Calculated properties

* SiOCH model surface of methylated a-SiO₂ (2.8 Si-CH₃/nm², 1.4 OH/nm²), trihydrido(trimethylamine)aluminium adsorbed, 1.45 nm² of surface per supercell: rev-vdW-DF2//r2SCAN+rVV10 (remark: not checked against measurements; one patch of a glass that a learned potential made; the slab may have a lower form) energy of molecular adsorption, with negative values meaning bound -0.75 eV